Calculated properties

Compound & Space group & Case & Method & Remark & Result \\
\hline
In2GeTe & #122 & ε_biax = +0.8% in the (001) plane & BLYP & - & calculated band-gap energy 0.00 eV \\
Ga2PBi & #122 & - & HSE06 hybrid DFT & - & calculated band-gap energy 0.41 eV \\
TiPb2O6 & #162 & - & DFT-LDA & doubtful & mean clamped-ion dielectric constant 8.414; long-wavelength index of refraction (isotropic average) 2.901 \\
Sr2Pb & #225 & - & DFT (PBEsol) & without LO-TO splitting & highest phonon wavenumber at q = 0 (without LO–TO splitting) 108 cm^-1 \\